First-principles data

1. (111)-oriented polar orthorhombic Hf₀.₅Zr₀.₅O₂ (space group Pca2_1) between short-circuited (0001)-oriented ruthenium electrodes, 6 cation planes thick, ordered alloy, at +1% biaxial strain, hcp Ru strained to fit the film, abrupt single-domain model, polarization counted from cubic fluorite: LDA on r²SCAN+rVV10 geometries (remark: not checked against measurements) out-of-plane electric field in the film (negative if it opposes the polarization) 1.2 MV/cm
2. (001)-oriented polar orthorhombic Hf₀.₅Zr₀.₅O₂ (space group Pca2_1) between short-circuited (110)-oriented molybdenum electrodes, t = 8 cation layers, ordered alloy, bcc Mo strained to film, monodomain, abrupt interfaces, P = 0 for cubic fluorite, +1/2 O per outermost cation at top interface, P down (away from top): RPBE on r²SCAN+rVV10 geometries (remark: not checked against measurements) out-of-plane electric field in the film (negative if it opposes the polarization) -0.1 MV/cm